{"formula": "hexagonal SiC", "sg": "No. 186", "case": "B on Si's site at the C core of the basal 90° Shockley partial, 4H polytype, Burgers vector 1/3⟨1-100⟩, line along ⟨11-20⟩, glide plane (0001), core structure: glide set, with the single-period reconstruction, one defect per 12.3 Å of line", "xc": "DFT-r2SCAN", "shortest interatomic distance from B in the bulk crystal (charge state -1) [angstrom]": 1.76, "net charge on the boron atom from Löwdin population analysis, for the bulk defect with total charge -1 [e]": 0.10}